Compound  Theory  Result
oxygen on a monolayer of Rh on Pd on Ir(111)  the mean of r2SCAN and BEEF-vdW  oxygen adsorption energy (θ = 1/4 ML) -2.42 eV; differential adsorption energy of oxygen on going from 1/4 to 1/2 monolayer -1.84 eV; work function shift at 1/4 ML coverage 0.45 eV; perpendicular stretch frequency ν_⊥ of O adatoms at 1/4 ML 483 cm⁻¹; energy to exchange the top two layers with adsorbed oxygen 0.11 eV/atom
interfacial C in -5.0%-strained Si(110)/SiO2 (hop path Si⁰→Si³⁺→O, model A, entry #8: r(Si–Si) = 2.34 Å, θ(Si–O–Si) = 134°)  HSE06 (CP2K, on relaxed structures)  formation energy (reference: atom in c-Si) 0.564 eV; energy change ΔE of the diffusion jump 5.05 eV